First-principles data

| formula | space group | case | theory | result |
|---|---|---|---|---|
| (100) AgHfGe2 surface | P4/nmm, tetragonal | 3.8 Å thick layer | r2SCAN+SOC | D(E) averaged from about 0.2 eV below to about 0.2 eV above E_F 0.536 states/eV per atom |
| Ga4PtRu2 | I4/mmm, tetragonal | He_i^0, 28-atom simulation cell | r²SCAN | D(E) averaged from about 0.4 eV below to about 0.4 eV above E_F 0.370 states/eV per atom |